Simulation summary

compound; method; remark; O···O distance in the TS, breaking bond [Å]; ν_imag of the transition state (magnitude, slab frozen) [1/cm]; net QTAIM charge on the adsorbate in the transition state [e]; zero-point energy contribution to the forward activation barrier [eV]
bond scission of adsorbed O₃ that gives O₂* and O* on copper (111); rev-vdW-DF2; it probably has a faster way to split; 1.64; 254; -1.13; -0.02